{"compound": "amorphous Sc2O3", "system": "one He atom, at one cell's bottleneck, in a ring of 5 Sc and 5 O atoms, centred 1.62 Å from the nearest atom of the undisturbed glass, closest contact He to O 2.03 Å", "method": "PBE0-D3(BJ) on r2SCAN+rVV10 geometries", "remark": "not checked against measurements; a learned potential made the glass; bonds of the glass change", "Ea for permeation (highest transition state on the easiest route through the glass vs. the free gas) [eV]": 1.64, "percolation barrier for diffusion through the glass, measured from the deepest site [eV]": 1.10}
{"compound": "glassy As2Se3", "system": "one He atom", "method": "rev-vdW-DF2 on r2SCAN+rVV10 geometries", "remark": "not checked against measurements; a learned potential made the glass; in some cells a lower path may be missing, or the top is approximate, as no saddle converged", "median permeation activation energy EP (5 cells, maximum along the most favorable pathway through the glass, measured from the free gas) [eV]": 0.48, "migration barrier from the lowest-energy site to the highest saddle point on the most favorable path through the glass, median across 5 simulation cells [eV]": 0.45}
{"compound": "glassy GeSe", "system": "one Ar atom, at one cell's bottleneck, in a ring of 11 Ge and 5 Se atoms, centred 1.83 Å from the nearest atom of the undisturbed glass, closest contact Ar to Se 3.00 Å", "method": "r2SCAN+rVV10", "remark": "not checked against measurements; a learned potential made the glass; the top is approximate, as no saddle converged", "Ea for permeation (highest transition state on the easiest route through the glass vs. the free gas) [eV]": 1.47, "percolation barrier for diffusion through the glass, measured from the deepest site [eV]": 1.30, "change in the permeation barrier due to zero-point motion [eV]": 0.02}
{"compound": "hydrogenated amorphous silicon, with 10% H (modelled as H12Si108)", "system": "one Xe atom, at one cell's bottleneck, in a ring of 12 Si atoms, centred 2.44 Å from the nearest atom of the undisturbed glass, closest contact Xe to Si 2.78 Å", "method": "rev-vdW-DF2 on r2SCAN+rVV10 geometries", "remark": "not checked against measurements; a learned potential made the glass; one of the path's saddles is unconfirmed, so the barrier may be too low; a lower path may be missing", "Ea for permeation (highest transition state on the easiest route through the glass vs. the free gas) [eV]": 5.78, "percolation barrier for diffusion through the glass, measured from the deepest site [eV]": 6.01}
{"compound": "silicon-rich amorphous SiN:H containing 13 at.% hydrogen (modeled as Si52N56H16)", "system": "one N2 molecule, at one cell's bottleneck, in a ring of 6 Si and 3 N atoms, centred 1.44 Å from the nearest atom of the undisturbed glass, closest contact N to N 2.18 Å", "method": "PBE0-D3(BJ) on r2SCAN+rVV10 geometries", "remark": "not checked against measurements; the glass is a bond-switching model; for the intact gas, which may also react with the glass; the gas is partly an ion, which semilocal DFT favours", "Ea for permeation (highest transition state on the easiest route through the glass vs. the free gas) [eV]": 4.67, "percolation barrier for diffusion through the glass, measured from the deepest site [eV]": 4.47}
{"compound": "borophosphosilicate glass with three B and two P to 14 Si (modelled as Si28B6P4O75)", "system": "one Cl2 molecule, at one cell's bottleneck, in a ring of 8 Si, 1 B, 2 P and 11 O atoms, centred 1.82 Å from the nearest atom of the undisturbed glass, closest contact Cl to O 2.68 Å", "method": "rev-vdW-DF2 on r2SCAN+rVV10 geometries", "remark": "not checked against measurements; the glass is a bond-switching model", "Ea for permeation (highest transition state on the easiest route through the glass vs. the free gas) [eV]": 1.09, "percolation barrier for diffusion through the glass, measured from the deepest site [eV]": 1.49}
{"compound": "glassy ZrSiO4", "system": "one Ar atom, at one cell's bottleneck, in a ring of 5 Zr, 4 Si and 9 O atoms, centred 1.83 Å from the nearest atom of the undisturbed glass, closest contact Ar to O 2.57 Å", "method": "rev-vdW-DF2 on r2SCAN+rVV10 geometries", "remark": "not checked against measurements; a learned potential made the glass; bonds of the glass change", "Ea for permeation (highest transition state on the easiest route through the glass vs. the free gas) [eV]": 1.81, "percolation barrier for diffusion through the glass, measured from the deepest site [eV]": 1.40}
{"compound": "amorphous GeSe2", "system": "one CO2 molecule, at one cell's bottleneck, centred 2.13 Å from the nearest atom of the undisturbed glass, closest contact O to Se 2.97 Å", "method": "r2SCAN on r2SCAN+rVV10 geometries", "remark": "not checked against measurements; a learned potential made the glass", "Ea for permeation (highest transition state on the easiest route through the glass vs. the free gas) [eV]": 0.58, "percolation barrier for diffusion through the glass, measured from the deepest site [eV]": 0.79}